DFT results

We ran r2SCAN on HSE06 geometries on Cl on O's site next to Si on Al's site in α-Al2O3 (R-3c) (charge +1, spin 1/2, about C1 symmetry, nucleus: O with 3 Al at 1.81 to 1.92 Å, 2.46 Å from the atom with the most spin) (remark: this charge is never the stable one; in a test radical the isotropic part was over 25% off the all-electron value) and found that its isotropic ¹⁷O hyperfine coupling a is -51.2 MHz and its axial ¹⁷O hyperfine coupling b (A∥ = a + 2b) is -8.10 MHz.